DFT results

r2SCAN meta-GGA gives the (201) surface of BaLaAg2O4 (P4/mmm) an electron work function of 3.5 eV.

r²SCAN+U predicts that ZnNi₂SeO₆ (Cm) has a maximum local magnetic moment of 1.67 μB, a saturation magnetic polarisation J_s of 0.00 T and a FM stabilisation energy against the most favourable competing order of -6.8 meV per magnetic atom.

r2SCAN meta-GGA predicts that KNa2PO4 (P-421c) has a net magnetic moment μ of 0.0 μB/atom.

r2SCAN meta-GGA gives Mo₃Re₂C₄ (R3m) a theoretical density of 12.14 g/cm^3, an energy relative to competing phases of 58 meV per atom, a cohesive energy (E_coh) of 7.01 eV atom⁻¹ and a N(E_F) of 0.37 per eV per atom.